First-principles data

[SevenNet-0 (machine-learned potential)] CaCdNH (P63mc) (remark: without LO-TO splitting): top optical phonon = 1080 cm-1
[r2SCAN] hexagonal MgTi5 (P-6m2, No. 187): energy of formation = 0.06 eV/atom
[MACE-MPA-0 (machine-learned potential)] tetragonal Ba3Ti2S6 (I4/mmm, No. 139), -0.5% equibiaxial strain in (001) (remark: without LO-TO splitting): top optical phonon = 317 cm-1
[r2SCAN] monoclinic Ca2S5O (C2, No. 5) (remark: doubtful: the cell and its end members may not have kept one structure): energy of mixing from CaO3 and CaS3 in the Aea2 structure = 78.38 meV/atom
[r2SCAN+rVV10] rhombohedral Ca3Bi2Se6 (R-3m, No. 166): mean electron mass = 0.29 m_e
[LDA] Pt2CuLi (Pmmm) (remark: doubtful: it includes the strain energy of another functional's geometry): energy of formation = -0.25 eV/atom
[r2SCAN] tetragonal Mn3SnAs (P-4m2, No. 115): volume = 21.1 Å³/atom
[PBEsol] monoclinic strontium gallate (SrGa2O4) (P21/m, No. 11) (remark: without LO-TO splitting): top optical phonon = 605 cm-1
[r2SCAN+D3(BJ)] monoclinic GaSCl (P21/m, No. 11), in the AlSCl lattice (remark: without LO-TO splitting): top optical phonon = 443 cm-1
[HSE06] orthorhombic magnesium metatitanate (MgTiO3) (Cmc21, No. 36): calculated band gap = 4.11 eV; vs experiment: MgTiO3 (geikielite, R-3): band gap = 3.7 eV
[r2SCAN] orthorhombic GaAlAsSb (Pmc21, No. 26): hole mass (harmonic mean over directions) = 0.172 m_e
[PBEsol] Al2ScZn (F-43m), on the lattice of Mg2ScZn: Drude plasma energy (mean over directions) = 6.529 eV, resistivity times mean free path, ρλ (mean over directions) = 8.034 10⁻¹⁶ Ω m²
[HISS] tetragonal ZrMoGe2Sb2 (P4mm, No. 99): density of states within about 0.2 eV of the Fermi level = 0.195 states/eV per atom
[r2SCAN] trigonal Sc5FePo6 (P-31m, No. 162) (remark: not the ground state): net moment = 0.26 μB/atom
[HSE06] cubic AgCuSb (F-43m, No. 216), -4.5% equibiaxial strain in (001) (remark: without LO-TO splitting): top optical phonon = 186 cm-1
[HSE06] rhombohedral FrRuF6 (R-3, No. 148): calculated band gap = 3.83 eV